formula, symmetry, case, theory, remark, result
"dehydrated a-SiO2 (strained, exposed Si sites, 1.4 free OH nm⁻²)", -, "Cl atom (in Cl5Ta; bonded to Ta; Cl-Ta 2.26 Å) of reacted TaCl5 (inserted into a surface Si-O bond), adsorbed at a surface density of 0.69 × 10¹⁴ per cm²", r2SCAN ΔSCF on r2SCAN+rVV10 geometries, "not checked against measurements; one small patch, and a learned potential made the glass; the surface is metastable, as it has a lower form; other products may be lower", "Cl 2p3/2 XPS chemical shift from gas-phase TaCl5 (reference averaged over its chemically distinct Cl atoms bonded to Ta) -0.67 eV; initial-state part of the Cl 2p3/2 shift (relative to Cl bonded to Ta in gaseous TaCl5, the mean over its unlike such atoms) 0.07 eV; final-state (screening) part of the Cl 2p3/2 shift (relative to Cl bonded to Ta in gaseous TaCl5, the mean over its unlike such atoms) -0.74 eV"
MgO, Fm-3m, "recoiling O atom, bonded to 6 Mg, 184-atom cell at 0 K, kicked about 3° off [110], 44° from pointing at a bonded neighbour, on a line that passes 0.2 Å from the O atom 3.0 Å ahead, one trajectory after a recoil of 20.6 eV", r²SCAN, not checked against measurements, excess energy of the relaxed damaged cell over the undamaged cell 10.06 eV
cubic calcium difluoride, -, N at an interstitial site (N_i), r2SCAN with HSE06 band edges, a lower state may be missing; such peaks were too low in GaN, vertical emission energy for radiative hole capture by the -1 state 3.26 eV
anatase TiO2, -, "(100) film at +0.5% biaxial strain, space group Imma", GGA-PBEsol, not checked against measurements, "lowest zone-centre optical mode frequency (24-atom cell, LO–TO splitting neglected) 66 cm-1; highest zone-centre optical phonon frequency in the 24-atom cell without LO-TO splitting 802 cm-1"
bare amorphous Al2O3 surface, -, "aniline adsorbed, lateral cell area 1.11 nm², under 10 Pa of gas", transition-state theory on HSE06-D3(BJ)//r2SCAN+rVV10, not checked against measurements; one patch of a glass that a learned potential made, "log10 of the equilibrium fractional coverage of the molecular (non-dissociated) precursor state at 250 °C, ignoring its reactions 0.0"
gaseous MoF4, -, -, ωB97M(2)//PBE0-D3(BJ), -, ΔE(BS singlet − triplet) 36.7 kJ mol⁻¹
gas-phase dissociative ionization e⁻ + Si(NEtMe)(OMe)2 → Si(OMe)2⁺ + NEtMe + 2 e⁻, -, -, B2GP-PLYP-D3(BJ)//ωB97X-D3(BJ), not checked against measurements, 0 K thermochemical threshold energy 10.37 eV
ZnEt2 adsorbed on bare rutile SnO2(110), -, "coverage 0.78 per nm², intact", r2SCAN+rVV10, "not checked against measurements; the gap nearly closes, so it's sensitive to the cell and method; depends on the slab's thickness; at best metastable, as a reacted form is lower in r2SCAN+rVV10", "adsorption energy, defined as E(adsorbate/surface) − E(surface) − E(free adsorbate) -1.42 eV"
clean Cu(111), -, "ordered monolayer of the alcohol C18H38O (R-OH → RO* + ½ H2, R = octadecyl), surface density 4.55 molecules per nm², 1 in each cell", r2SCAN+rVV10 on rev-vdW-DF2 geometries, this kind of calculation missed its lab check; such changes were mostly too negative, work-function modification Δϕ due to the coating -1.67 eV
4H-SiC, P63mc, "In on C's site, 4H polytype, hexagonal (h) C site, charge +1, 2 unpaired electrons", r²SCAN, -, minimum indium–silicon separation r_min 2.28 angstrom; In–Si stretching force constant for the nearest Si atom 16.9 eV/Å²; d(In–Si) for the 2nd–4th nearest Si atoms 2.33 angstrom; In–Si stretching force constant for the 2nd to 4th nearest Si atoms 12.2 eV/Å²
Li2Sr3, P42/mnm, at the r2SCAN equilibrium geometry, r2SCAN + SOC + Boltzmann transport with a constant relaxation time, the same calculation in r2SCAN missed its lab check on Hall coefficients for a constant mean free path; the structure isn't fully relaxed; the mean Hall coefficient's sign depends on the scattering that is assumed, ordinary low-field Hall coefficient RH for B ∥ a at 295 K (negative for electrons) 4.47 ×10⁻¹⁰ m³/C; ordinary weak-field Hall coefficient at 295 K with the field along the c axis (negative for electron-like carriers) -11.6 ×10⁻¹⁰ m³/C; direction-averaged initial slope dρ_H/dB of the ordinary Hall resistivity at 295 K (negative if electron-like) -0.870 ×10⁻¹⁰ m³/C
an isolated pair of neutral I and W atoms, -, "lowest electronic state found, classical scattering by the repulsive part of the potential, by centre-of-mass energy", scalar-relativistic Hartree-Fock, not checked against measurements, diffusion cross-section Q⁽¹⁾ at E = 100 eV 6.05 Å²; diffusion cross-section Q⁽¹⁾ at E = 300 eV 3.83 Å²; diffusion cross-section Q⁽¹⁾ at E = 1000 eV 2.15 Å²; diffusion cross-section Q⁽¹⁾ at E = 3000 eV 1.20 Å²
intermediate in the insertion reaction Ti(CH3)Cl3 + SiH2 → Ti(SiH2Cl)(CH3)Cl2 in the gas phase, -, "spin multiplicity 1, containing both the breaking and the forming bonds", ωB97M-V//ωB97X-D3(BJ), not checked against measurements, enthalpy relative to the separated reactants at 298 K -133.2 kJ mol⁻¹
"Pt(MeCp)Me3 adsorbed on fluorinated wurtzite ZnO(10-10), with 11.9 F per nm²", -, "coverage 0.75 per nm², intact", HSE06-D3//r2SCAN+rVV10, "not checked against measurements; the surface is metastable, as it has a lower form; a bond of the surface opens", "adsorption energy, defined as E(adsorbate/surface) − E(surface) − E(free adsorbate) -0.95 eV"
low-density amorphous InGaZnO4 (5.24 g/cm³), -, "In atom (neighbours O at 2.05, 2.07, 2.11, 2.15 and 2.17 Å; nearest metal Zn at 3.05 Å; 3.72 Å from the defect) at interstitial H (charge 0; as H on metal; nearest metals Zn at 1.8 Å, In at 2.7 Å, In at 3.0 Å, Zn at 3.4 Å and Zn at 3.5 Å)", HSE06 on r2SCAN geometries, a learned potential made the glass; this form is never the stable one in HSE06, spin-up minus spin-down s-electron count in the atomic PAW sphere -0.001 electrons; np↑ − np↓ within the atomic PAW sphere -0.001 electrons; atomic d spin population ρd within the PAW radius 0.000 electrons
"O_Si in CsCl-type RuSi(110) (Ru/Si termination, site depth 2.1 Å)", -, oxygen relaxes away from the ideal site, r2SCAN+rVV10 on rescaled rev-vdW-DF2 geometries, "the same calculation in rev-vdW-DF2 missed its lab check on pure metals; metastable, as the impurity lies over 1 eV lower away from the site", "incorporation energy of O in place of Si (vs. gaseous H2O less H2 for O, crystalline Si for the removed atom) 4.30 eV; energy of segregation from the corresponding site 4.2 Å deep to this site (negative if favorable) 0.74 eV"